First-principles data

GGA-PBEsol gives ordered Cd₀.₅Zn₀.₅Se₀.₅S₀.₅ [I2₁2₁2₁] a density of 5.110 g cm⁻³, an average distance from each atom to its closest neighbor of 2.415 angstrom, an a-axis lattice constant of 5.692 angstrom, a lattice parameter b of 5.701 angstrom, a c of 11.57 angstrom and an avg. distance from S to its 4 NNs of 2.431 angstrom.